| Crystal | Space group | System | Functional | Result |
|---|---|---|---|---|
| rhombohedral AlBe4Cu | R-3m, no. 166 | - | r²SCAN | shear modulus μ 120 GPa; tensile modulus 276 GPa |
| orthorhombic FePO4 (iron phosphate) | C222_1, no. 20 | start: r²SCAN | G₀W₀@r2SCAN | G0W0 quasiparticle band gap (r2SCAN starting point) 4.94 eV; G0W0/r2SCAN lowest spin-allowed direct bandgap 4.94 eV; spin splitting of the conduction band edge (r2SCAN+G0W0) 0.00 eV; valence band edge spin splitting (G0W0 on r2SCAN) 0.00 eV |
| tetragonal RbFeCl4 (rubidium tetrachloroferrate(III)) | I4_1/a, no. 88 | - | r2SCAN+U | theoretical min. direct gap 2.90 eV |
| tetragonal LaTlF4 | I4_1/amd, no. 141 | - | HSE | theoretical band-gap energy 5.59 eV |